Task: estimate the MACE-MPA-0 (machine-learned potential) result for MnHg3Se4 (P-42m).
Answer: polycrystalline shear modulus in the Voigt-Reuss-Hill approximation 11.98 GPa, Hill-averaged Young's modulus 32.71 GPa, Voigt-Reuss-Hill Poisson ratio ν_VRH 0.365, longitudinal wave velocity of the polycrystalline aggregate 2.879 km/s, polycrystalline shear wave velocity 1.327 km/s and Debye temperature from elastic constants 143.8 K

Q: What does HSE03 give for MnNi7 (Fm-3m)?
A: The calculated energy band gap is 0.00 eV.

Task: estimate the r2SCAN result for In2Ag2SeSTe2 (P1).
Answer: hole effective mass mh* harmonically averaged over directions 0.189 m0, highest zone-center phonon frequency of the computed cell 289.7 cm⁻¹ and energy of mixing ΔE_mix (reference states: AgInSTe and AgInSeTe, both in space group Cc) 0.136 meV/atom

Task: estimate the HSE06 result for RuBaAs (P4/nmm) (+1% isotropic strain within the (001) plane).
Answer: calculated energy band gap 0.00 eV

Q: What does r2SCAN give for AuAgTi (I4mm)?
A: The volume per atom is 16.9 Å^3/atom.

Task: estimate the r2SCAN+rVV10 result for SnSTe (C2/m) (+0.8% isotropic strain within the (100) plane).
Answer: calculated energy band gap 0.00 eV

Q: What does PBEsol0 give for PbSnGe3Si3 (Pm)?
A: The calculated energy band gap is 1.01 eV.

Task: estimate the PBEsol result for B2 PdMn (+2.4% (001) biaxial strain, out-of-plane dimension fixed) (remark: not the ground state).
Answer: DOS near EF (about ±0.2 eV) 0.546 states/eV per atom, spin polarization near EF -50.07 %, largest atomic spin magnetic moment 4.025 μ_B and average of the two in-plane principal stresses (tension taken as positive) 5.958 GPa
Experiment gives unstrained PdMn (P4/mmm) an ordered moment of 4.4 μB (for Mn, neutron diffraction).